DFT results

[MEAM (force field)] MoPt2-type VPt2 in Immm, -1.2% biaxial strain in the (100) plane: energy relative to the unstrained cell = 7.933 meV/atom, mean in-plane stress, positive in tension = -7.649 GPa
[CHGNet 0.3.0 (machine-learned potential)] CuPt-ordered AlGaAs2 in R3m, -3% uniaxial strain parallel to [0001]: energy relative to the unstrained cell = 1.737 meV/atom, uniaxial stress, positive in tension = -0.872 GPa
[DFT-LDA] SiGe in P-6m2, (10-10) biaxial strain, ε = -1%: energy relative to the unstrained cell = 2.664 meV/atom, mean in-plane stress, positive in tension = -2.109 GPa
[EDIP (force field)] SiC in P3m1, under uniaxial strain of +3% in the [0001] direction, other dimensions fixed: energy relative to the unstrained cell = 12.88 meV/atom, uniaxial stress, positive in tension = 13.14 GPa
[GFN1-xTB (tight binding)] Al6P5N in P31m, (0001) biaxial strain, ε = +1.2%: energy relative to the unstrained cell = 2.778 meV/atom, mean in-plane stress, positive in tension = 1.813 GPa
[DFT (PBEsol)] AlCu2ScO4 in C2/m, sheared by +2.25% between the [010] and [100] axes: energy relative to the unstrained cell = 0.458 meV/atom, shear stress = 0.597 GPa
[PET-OMAD-S (machine-learned potential)] Co2PtSnO4 in C2/m, +1.6% biaxial strain in (001), no Poisson relaxation: energy relative to the unstrained cell = 8.151 meV/atom, mean in-plane stress, positive in tension = 7.299 GPa
[DFT (PBEsol)] InScO3 in R32, -0.5% uniaxial strain parallel to [1-100]: energy relative to the unstrained cell = 0.194 meV/atom, uniaxial stress, positive in tension = -0.977 GPa
[EAM (force field)] FeNi in R-3m, (0001) biaxial strain, ε = +0.5%: energy relative to the unstrained cell = 0.630 meV/atom, mean in-plane stress, positive in tension = 1.871 GPa
[PET-MAD-S 1.6 (machine-learned potential)] Ag2InSn in P4/mmm, +1% biaxial strain in the (001) plane: energy relative to the unstrained cell = 1.269 meV/atom, mean in-plane stress, positive in tension = 0.935 GPa
[PET-OMat-S (machine-learned potential)] Zn5Ag5Sr2 in P6mm, (0001) biaxial strain, ε = +1.5%: energy relative to the unstrained cell = 2.374 meV/atom, mean in-plane stress, positive in tension = 1.181 GPa
[PBE+D3] Mg3CdN2I2 in Cmm2, +1.6% uniaxial strain along [010]: energy relative to the unstrained cell = 1.819 meV/atom, uniaxial stress, positive in tension = 1.592 GPa